Simulation summary

Formula  Symmetry  System  Functional  Result
PdSi$_2$  Cmce  (001) slab, outermost layer 2 Si, subsurface Si and, on the other side, outermost layer Si, subsurface 2 Pd  r2SCAN meta-GGA  mean surface energy 0.97 J/m²; mean tensile surface stress averaged over directions 0.6 N/m
NdNi2In  Pmma  (100) surface, ending in NdNiIn over Ni and, on the other side, ending in Ni over NdNiIn  r2SCAN meta-GGA  mean surface energy 1.39 J/m²; mean tensile surface stress averaged over directions 1.0 N/m
Ba$_3$Pt$_2$O$_7$  Cc  (130) slab, outermost layer Ba, subsurface Ba$_3$O$_2$ and, on the other side, outermost layer Ba$_6$O, subsurface 4 O  r2SCAN meta-GGA  mean surface energy 0.63 J/m²; mean tensile surface stress averaged over directions 1.0 N/m
Cu2CdSnTe3S  Cm  (11-1) surface, ending in half a plane of Cd over S and, on the other side, ending in half a plane of Cd over Te  r²SCAN+rVV10  mean surface energy 0.54 J/m²; mean tensile surface stress averaged over directions 0.1 N/m
Ba$_2$Pt$_2$Ag  Immm  (101) slab, outermost layer Ag, subsurface Ba and, on the other side, outermost layer Ba, subsurface 2 Pt  r2SCAN meta-GGA  mean surface energy 0.69 J/m²; mean tensile surface stress averaged over directions 1.6 N/m
Mg$_3$W$_2$Al$_{18}$  Fd-3m  (100) slab, outermost layer 4 Al, subsurface Al and, on the other side, outermost layer 2 Al, subsurface MgAl$_4$  r2SCAN meta-GGA  mean surface energy 1.21 J/m²; mean tensile surface stress averaged over directions 2.4 N/m
Y$_2$PdCuAl$_4$  Amm2  (100) slab, outermost layer half a layer of Al, subsurface YCu and, on the other side, outermost layer half a layer of Al, subsurface Al and YPd  r2SCAN meta-GGA  mean surface energy 1.63 J/m²; mean tensile surface stress averaged over directions 0.9 N/m
ordered CuGa$_{0.5}$Al$_{1.5}$  P-4m2  (100) slab, outermost layer CuGaAl, subsurface CuAl$_2$ and, on the other side, outermost layer CuAl$_2$, subsurface CuGaAl  r2SCAN meta-GGA  mean surface energy 1.36 J/m²; mean tensile surface stress averaged over directions 1.3 N/m
CdAsP  I212121  (112) surface, ending in Cd over As, As, Cd and P and, on the other side, ending in P over P and Cd  r2SCAN meta-GGA  mean surface energy 0.58 J/m²; mean tensile surface stress averaged over directions 0.8 N/m
Ti$_6$Ge$_5$  Ibam  (010) slab, outermost layer Ge, subsurface Ti and, on the other side, outermost layer Ti, subsurface Ge  r2SCAN meta-GGA  mean surface energy 1.63 J/m²; mean tensile surface stress averaged over directions 1.9 N/m
Na$_2$NiCrF$_7$  Imma  (010) slab, outermost layer Na (out of NaNiF), subsurface 2 F and, on the other side, outermost layer NiF (out of NaNiF), subsurface 2 F  r²SCAN+U  mean surface energy 0.79 J/m²; filled surface states above valence top 0.26 eV; empty surface states below conduction bottom 1.12 eV; mean tensile surface stress averaged over directions -0.4 N/m
Zr$_2$TiPd$_4$As$_4$  Pm  (10-1) slab, outermost layer As, subsurface Pd and, on the other side, outermost layer Pd, subsurface Pd, As, Pd and Ti  r2SCAN meta-GGA  mean surface energy 1.22 J/m²; mean tensile surface stress averaged over directions 0.8 N/m
BaMg2Se3  Immm  (001) surface, ending in Mg over Se and, on the other side, ending in BaSe over Mg  r²SCAN+rVV10  mean surface energy 0.60 J/m²; mean tensile surface stress averaged over directions 1.0 N/m
Y$_3$Rh$_2$AgIn$_3$  P-62m  (11-20) slab, outermost layer 2 Y, subsurface In and, on the other side, outermost layer Y, subsurface Rh$_2$Ag  r2SCAN meta-GGA  mean surface energy 1.27 J/m²; mean tensile surface stress averaged over directions 0.5 N/m
CuHg$_2$GaSe$_4$  I-42m  (110) slab, outermost layer CuGaSe$_2$, subsurface Hg$_2$Se$_2$ and, on the other side, outermost layer Hg$_2$Se$_2$, subsurface CuGaSe$_2$  r²SCAN+rVV10  mean surface energy 0.42 J/m²; mean tensile surface stress averaged over directions 0.4 N/m
NiSbTe  Pmn2$_1$  (011) slab, outermost layer half a layer of Te, subsurface Sb  r2SCAN meta-GGA  mean surface energy 0.54 J/m²; mean tensile surface stress averaged over directions 1.5 N/m